Simulation summary

A complex of carbon incorporated on the oxygen sublattice and magnesium incorporated on the zirconium sublattice in monoclinic zirconium(IV) oxide (No. 14) (charge 0, spin 1, on the O site with 3 Zr at a mean 2.09 Å, about C1 symmetry, nucleus: O with 4 Zr at 2.11 to 2.32 Å, 2.61 Å from the atom with the most spin) was studied in HSE06, where its isotropic ¹⁷O HFCC equals -13.3 MHz, its ¹⁷O anisotropic hfi parameter (A∥ − a)/2 equals -3.05 MHz, its nuclear quadrupole coupling constant of ¹⁷O equals -0.92 MHz, its nuclear quadrupole coupling asymmetry η equals 0.30, its Voronoi atomic spin population ρ equals 0.045 electrons and its s-orbital spin population in the atom's PAW sphere equals 0.003 electrons.
A complex of silicon incorporated on the hafnium sublattice and the oxygen vacancy in ferroelectric orthorhombic hafnium(IV) oxide (charge -1, spin 1/2, on the O site with 3 Hf at a mean 2.10 Å, about C1 symmetry, nucleus: O with 1 Si at 1.74 Å and 2 Hf at 2.07 to 2.20 Å, 1.74 Å from the atom with the most spin) was studied in PBEsol on HSE06 geometries (remark: the electron may be partly the host's own), where its isotropic ¹⁷O HFCC equals -3.87 MHz, its ¹⁷O anisotropic hfi parameter (A∥ − a)/2 equals -4.14 MHz, its nuclear quadrupole coupling constant of ¹⁷O equals -3.35 MHz and its Voronoi atomic spin population ρ equals 0.040 electrons.
Within DD-PBE0 on HSE06 geometries, a complex of magnesium incorporated on the aluminum sublattice and the oxygen vacancy in theta-aluminum(III) oxide (charge 0, spin 1/2, on the O site with 3 Al at a mean 1.83 Å and the Al site with 6 O at a mean 1.93 Å, about C1 symmetry, nucleus: O with 3 Al at 1.74 to 1.89 Å, 1.74 Å from the atom with the most spin, the higher in isotropic coupling's size of 2 such) (remark: this charge is never the stable one) is found to have an isotropic ¹⁷O HFCC of -33.2 MHz, a ¹⁷O anisotropic hfi parameter (A∥ − a)/2 of -6.55 MHz, a nuclear quadrupole coupling constant of ¹⁷O of 4.04 MHz and a Voronoi atomic spin population ρ of 0.041 electrons.
Within HSE06, a complex of calcium incorporated on the gallium sublattice and germanium incorporated on the gallium sublattice in β-gallium sesquioxide (No. 12) (charge +1, spin 1/2, on the Ga site with 4 O at a mean 1.84 Å and the Ga site with 6 O at a mean 2.00 Å, about C1 symmetry, nucleus: O with 3 Ga at 1.84 to 1.96 Å, 2.81 Å from the atom with the most spin) is found to have an isotropic ¹⁷O HFCC of -11.6 MHz, a ¹⁷O anisotropic hfi parameter (A∥ − a)/2 of -9.67 MHz, a nuclear quadrupole coupling constant of ¹⁷O of 4.33 MHz, a nuclear quadrupole coupling asymmetry η of 0.48, a Voronoi atomic spin population ρ of 0.053 electrons and a s-orbital spin population in the atom's PAW sphere of 0.002 electrons.
Within r2SCAN on HSE06 geometries, Ge on Y's site next to interstitial O in cubic Y2O3 (Ia-3) (charge 0, spin 1/2, on the Y site with 6 O at a mean 2.28 Å, about C1 symmetry, nucleus: O with 3 Y at 2.17 to 2.44 Å and 1 O at 2.19 Å, part of the defect and with the most spin) (remark: this charge is never the stable one; in a test radical the isotropic part was over 25% off the all-electron value) is found to have an isotropic ¹⁷O HFCC of -91.0 MHz and a ¹⁷O anisotropic hfi parameter (A∥ − a)/2 of -114 MHz.
Copper incorporated on the hafnium sublattice in zircon-type hafnium(IV) silicate (charge 0, spin 3/2, about Cs symmetry, nucleus: O with 1 Si at 1.67 Å and 1 Hf at 2.15 Å, 2.88 Å from the atom with the most spin) was studied in PBEsol on HSE06 geometries (remark: a lower, rearranged state exists; the ground state is unsure), where its isotropic ¹⁷O HFCC equals -7.76 MHz, its ¹⁷O anisotropic hfi parameter (A∥ − a)/2 equals -26.2 MHz, its nuclear quadrupole coupling constant of ¹⁷O equals -7.51 MHz and its Voronoi atomic spin population ρ equals 0.505 electrons.
Within r2SCAN on HSE06 geometries, manganese incorporated on the hafnium sublattice in HfZrO4 (hafnium zirconate) (No. 7) (polar orthorhombic phase, Hf and Zr in alternate (001) planes, charge 0, spin 3/2, about C1 symmetry, nucleus: O with 1 Mn at 1.92 Å, 1 Hf at 2.23 Å and 1 Zr at 2.24 Å, 1.92 Å from the atom with the most spin) (remark: in a test radical the isotropic part was over 25% off the all-electron value) is found to have an isotropic ¹⁷O HFCC of -1.85 MHz and a ¹⁷O anisotropic hfi parameter (A∥ − a)/2 of 4.35 MHz.